Simulation summary

the sodium manganese plutonium selenide Na3MnPu2Se6 (space group C2/m) was studied in r2SCAN+rVV10, where its on-site magnetic moment m_Mn equals 4.43 Bohr magnetons and its on-site magnetic moment m_Pu equals 4.56 Bohr magnetons.
the silver zinc aluminum oxide AgZn2AlO4 (space group I-42m) was studied in r2SCAN, where its mean atoms-in-molecules (AIM) basin volume for Ag equals 18.3 Å^3, its mean atoms-in-molecules (AIM) basin volume for Zn equals 10.4 Å^3, its mean atoms-in-molecules (AIM) basin volume for Al equals 3.5 Å^3 and its mean atoms-in-molecules (AIM) basin volume for O equals 13.6 Å^3.
the palladium gallium phosphide Pd7GaP2 (space group I4/mmm) was studied in r2SCAN, where its density of states at the Fermi energy equals 0.37 per eV per atom.
Within r2SCAN, Ce2Pd3Ge5 (space group Ibam) is found to have a heat of formation of -0.78 eV/atom.
the francium manganese fluoride Fr2MnF6 (space group Fm-3m) was studied in HSE06, where its calculated Eg (direct) equals 5.63 eV and its calculated band gap with SOC equals 5.21 eV.
Within r2SCAN, LaRh2Bi3 (space group Pmc21) is found to have a R at λ = 450 nm of 48 %, a R at λ = 550 nm of 52 %, a R at λ = 633 nm of 51 % and a R at λ = 650 nm of 52 %.
Rb5KBi2 (space group P-6m2) was studied in r2SCAN+rVV10, where its first-neighbor distance r(K–Bi) equals 3.65 Å, its first-neighbor distance r(Rb–Bi) equals 3.65 Å and its Rb–Rb nearest-neighbor distance equals 3.78 Å.
the gold tin antimonide AuSnSb2 (space group Cmmm) was studied in r2SCAN+rVV10, where its second-order elastic constant C44 equals 68.5 GPa, its second-order elastic constant C55 equals 12.7 GPa and its second-order elastic constant C66 equals 8.0 GPa.